1. Mg$_{2}$Ge$_{2}$AsP$_{3}$ (space group C2): GGA-PBE CBM effective mass 0.14 mₑ
2. SnO2 (space group P63mc), sheet, 3 layers: r²SCAN+D3(BJ) CBM effective mass 0.29 mₑ